DFT results

formula; case; method; remark; result
As₂Se₃ in non-crystalline form; reaction As-Se + HCl → As-Cl + H-Se of one molecule with one As-Se bond, at one 2.4 Å bond picked as typical, with the attacked As bonded to 3 Se, and the leaving Se to 1 Se and 1 As at an angle of 97° to the bond; PBE0-D3(BJ) on r2SCAN+rVV10 geometries; a learned potential made the glass; "calculated zone-centre energy gap of the cell prior to the molecule's arrival 2.72 eV; calculated zone-centre energy gap of the cell before the neighbouring molecule reacts 2.67 eV; calculated Γ–Γ gap of the periodic cell in the product configuration 2.68 eV"
amorphous Si4O5N2; reaction Si-O + H2 → Si-H + H-O of one molecule with one Si-O bond, at one 1.63 Å bond picked as typical, with the attacked Si bonded to 2 O and 2 N, and the leaving O to 2 Si at an angle of 152° to the bond; r2SCAN+rVV10; "a learned potential made the glass; the highest of 2 saddles"; calculated band gap Eg at Γ for the transition structure 3.97 eV
CaMgSi₂O₆ in non-crystalline form; reaction Si-O + NH3 → Si-NH2 + H-O of one molecule with one Si-O bond, at one 1.62 Å bond picked for a low transition state, with the attacked Si bonded to 4 O, and the leaving O to 1 Si, 2 Mg and 1 Ca at angles of 77°, 96° and 147° to the bond; r2SCAN+rVV10; "a learned potential made the glass; the highest of 3 saddles; the attacked bond doesn't fully break"; calculated band gap Eg at Γ for the transition structure 2.93 eV
LaAlO₃ in non-crystalline form; reaction La-O + HBr → La-Br + H-O of one molecule with one La-O bond, at one 2.36 Å bond picked as typical, with the attacked La bonded to 8 O, and the leaving O to 4 La at angles of 106°, 106° and 112° to the bond; PBE0-D3(BJ) on r2SCAN+rVV10 geometries; a learned potential made the glass; calculated zone-centre energy gap of the cell prior to the molecule's arrival 5.87 eV
OSG network (SiCOH) of composition Si₃₂C₁₆O₄₈H₃₂ whose bridging units are 25% CH₂; reaction Si-O + CH3OH → Si-OCH3 + H-O of one molecule with one Si-O bond, at one 1.62 Å bond picked as typical, with the attacked Si bonded to 3 O and 1 C, and the leaving O to 2 Si at an angle of 143° to the bond; PBE0-D3(BJ) on r2SCAN+rVV10 geometries; the glass is a bond-switching model; "calculated zone-centre energy gap of the cell prior to the molecule's arrival 7.01 eV; calculated zone-centre energy gap of the cell before the neighbouring molecule reacts 7.12 eV; calculated Γ–Γ gap of the periodic cell in the product configuration 6.84 eV"
GeSe in non-crystalline form; reaction Ge-Se + NH3 → Ge-NH2 + H-Se of one molecule with one Ge-Se bond, at one 2.4 Å bond picked as typical, with the attacked Ge bonded to 2 Se and 2 Ge, and the leaving Se to 2 Ge at an angle of 94° to the bond; r2SCAN+rVV10; "a learned potential made the glass; a higher saddle may lie on the way"; calculated band gap Eg at Γ for the transition structure 0.77 eV
borophosphosilicate glass (Si₂₈B₆P₄O₇₅, B:P:Si = 3:2:14); reaction Si-O + H2S → Si-SH + H-O of one molecule with one Si-O bond, at one 1.62 Å bond picked for a low transition state, with the attacked Si bonded to 4 O, and the leaving O to 2 Si at an angle of 144° to the bond; PBE0-D3(BJ) on r2SCAN+rVV10 geometries; the glass is a bond-switching model; "calculated zone-centre energy gap of the cell prior to the molecule's arrival 7.81 eV; calculated zone-centre energy gap of the cell before the neighbouring molecule reacts 5.97 eV; calculated band gap Eg at Γ for the transition structure 7.47 eV; calculated Γ–Γ gap of the periodic cell in the product configuration 6.60 eV"
low-density SiO₂ glass; reaction Si-O + NH3 → Si-NH2 + H-O of one molecule with one Si-O bond, at one 1.63 Å bond picked for a low transition state and for a low product, with the attacked Si bonded to 4 O, and the leaving O to 2 Si at an angle of 160° to the bond; PBE0-D3(BJ) on r2SCAN+rVV10 geometries; the glass is a bond-switching model; "calculated zone-centre energy gap of the cell prior to the molecule's arrival 8.24 eV; calculated zone-centre energy gap of the cell before the neighbouring molecule reacts 7.57 eV; calculated band gap Eg at Γ for the transition structure 7.01 eV; calculated Γ–Γ gap of the periodic cell in the product configuration 7.43 eV"
InGaZnO₄ in non-crystalline form; reaction Ga-O + H2O → Ga-OH + H-O of one molecule with one Ga-O bond, at one 1.87 Å bond picked as typical, with the attacked Ga bonded to 5 O, and the leaving O to 1 Ga, 2 Zn and 1 In at angles of 103°, 106° and 131° to the bond; PBE0-D3(BJ) on r2SCAN+rVV10 geometries; a learned potential made the glass; "calculated zone-centre energy gap of the cell prior to the molecule's arrival 3.24 eV; calculated zone-centre energy gap of the cell before the neighbouring molecule reacts 3.43 eV"
amorphous GeSe2; reaction Se-Se + HCl → Se-Cl + H-Se of one molecule with one Se-Se bond, at one 2.34 Å bond picked for a low transition state and for a low product, with the attacked Se bonded to 1 Se and 1 Ge, and the leaving Se to 1 Se and 1 Ge at an angle of 101° to the bond; PBE0-D3(BJ) on r2SCAN+rVV10 geometries; "a learned potential made the glass; the highest of 2 saddles; the attacked bond doesn't fully break"; calculated band gap Eg at Γ for the transition structure 2.59 eV
Al₃O₃N in non-crystalline form; reaction Al-O + HCl → Al-Cl + H-O of one molecule with one Al-O bond, at one 1.72 Å bond picked as typical, with the attacked Al bonded to 3 O and 1 N, and the leaving O to 3 Al at angles of 109° and 144° to the bond; PBE0-D3(BJ) on r2SCAN+rVV10 geometries; a learned potential made the glass; calculated zone-centre energy gap of the cell prior to the molecule's arrival 5.47 eV
amorphous La2Si2O7; reaction La-O + CH3OH → La-OCH3 + H-O of one molecule with one La-O bond, at one 2.64 Å bond picked as typical, with the attacked La bonded to 8 O, and the leaving O to 1 Si and 3 La at angles of 94°, 98° and 113° to the bond; PBE0-D3(BJ) on r2SCAN+rVV10 geometries; a learned potential made the glass; "calculated zone-centre energy gap of the cell prior to the molecule's arrival 6.96 eV; calculated zone-centre energy gap of the cell before the neighbouring molecule reacts 7.00 eV; calculated band gap Eg at Γ for the transition structure 6.42 eV; calculated Γ–Γ gap of the periodic cell in the product configuration 6.55 eV"